* first-order saddle point on the gas-phase protolysis pathway from SiH₂I₂ + CH₃OH to SiH₂IOCH₃ + HI, singlet path: ωB97X-D3(BJ) interatomic distance R(H-I) of the incipient bond 2.21 Å, Mayer bond order between the bond-forming H and I atoms 0.26